Simulation summary

We ran DFT-LDA on a two-dimensional crystal of 6H-cadmium(II) iodide (#156) (4 layers) and found that its ionization potential is 6.3 eV.